Simulation summary

[DFT-PBE] ordered Ga₀.₅Al₀.₅N [Pmn2₁, orthorhombic], (001) in-plane biaxial strain of +1.6%, no out-of-plane cell relaxation: average nearest-neighbor distance = 1.937 Å, minimum distance from Ga to its nearest neighbors = 1.980 Å, longest Ga bond length in the first coordination shell = 2.004 Å
[PET-OMAD-S+D3(BJ) (machine-learned potential)] ordered SnPtS₃.₅Se₀.₅ [P3m1, trigonal], -1.5% equibiaxial strain in (0001) (remark: doubtful: it relaxed to a cell whose proportions differ from the given one's by over 8%): energy difference ΔE with respect to the unstrained lattice = 3.990 meV/atom, direction-averaged in-plane stress σip (positive for tension) = -2.307 GPa